{"compound": "L12 triiron aluminide", "space_group": "#221", "system": "(111) face", "method": "r2SCAN", "vacuum work function [eV]": 4.77}
{"compound": "Mg5NbRh6", "space_group": "P-3m1", "system": "(10-11) surface", "method": "r2SCAN", "vacuum work function [eV]": 3.72}
{"compound": "tetragonal TaW₈", "space_group": "#139", "system": "(101) face", "method": "r²SCAN+rVV10", "vacuum work function [eV]": 4.18}
{"compound": "tetragonal Pr₂ErSi₂", "space_group": "#127", "system": "(110) face", "method": "r2SCAN", "vacuum work function [eV]": 2.79}
{"compound": "orthorhombic Zr₂Ni₃", "space_group": "#43", "system": "(110) face, NM calculation", "method": "r2SCAN", "vacuum work function [eV]": 3.09}
{"compound": "V2FeGe", "space_group": "Ama2", "system": "(100) surface", "method": "r2SCAN", "vacuum work function [eV]": 3.79}
{"compound": "orthorhombic TiAg₃", "space_group": "#59", "system": "(100) face", "method": "r2SCAN", "vacuum work function [eV]": 4.22}
{"compound": "hcp dysprosium", "system": "(0001) face", "method": "r2SCAN", "vacuum work function [eV]": 3.30, "measured": "Dy (P63/mmc): work function = 3.1 eV"}
{"compound": "tetragonal Zr₂AuSb₃", "space_group": "#115", "system": "(111) face", "method": "r2SCAN", "vacuum work function [eV]": 4.45}
{"compound": "hexagonal MoTe", "space_group": "#176", "system": "(12-30) face", "method": "r²SCAN+rVV10", "vacuum work function [eV]": 5.12}
{"compound": "orthorhombic Zr₂Au₃Al₄", "space_group": "#64", "system": "(101) face", "method": "r2SCAN", "vacuum work function [eV]": 4.38}
{"compound": "Sc2Mn3RhSi4", "space_group": "P-4m2", "system": "(112) surface", "method": "r2SCAN", "vacuum work function [eV]": 4.30}
{"compound": "rhombohedral Pd₁₂Cu₆Ga", "space_group": "#148", "system": "(0001) face", "method": "r2SCAN", "vacuum work function [eV]": 5.03}
{"compound": "MnFe2Ga3", "space_group": "P4/mmm", "system": "(100) surface", "method": "r2SCAN", "vacuum work function [eV]": 4.10}
{"compound": "cubic FeRu", "space_group": "#221", "system": "(101) face", "method": "r2SCAN", "vacuum work function [eV]": 4.73}
{"compound": "orthorhombic Ca₂InN", "space_group": "#63", "system": "(021) face", "method": "r2SCAN", "vacuum work function [eV]": 2.59}
{"compound": "trigonal ScTi₂N₃", "space_group": "#164", "system": "(01-14) face", "method": "r2SCAN", "vacuum work function [eV]": 2.57}
{"compound": "tetragonal Hf₃Zr₂Si₄", "space_group": "#92", "system": "(100) face", "method": "r2SCAN", "vacuum work function [eV]": 4.06}
{"compound": "cubic V₂WRe", "space_group": "#225", "system": "(210) face", "method": "r2SCAN", "vacuum work function [eV]": 4.25}
{"compound": "Ti5In2C3", "space_group": "R-3m", "system": "(01-18) surface", "method": "r2SCAN", "vacuum work function [eV]": 3.48}
{"compound": "orthorhombic YScAl", "space_group": "#63", "system": "(011) face", "method": "r2SCAN", "vacuum work function [eV]": 3.16}
{"compound": "Ti4SiN2", "space_group": "Cmcm", "system": "(130) surface", "method": "r2SCAN", "vacuum work function [eV]": 3.83}
{"compound": "Sc6MnRu5", "space_group": "Immm", "system": "(011) surface", "method": "r2SCAN", "vacuum work function [eV]": 3.40}
{"compound": "orthorhombic Ca₂Cu₂Ga", "space_group": "#71", "system": "(011) face", "method": "r2SCAN", "vacuum work function [eV]": 2.54}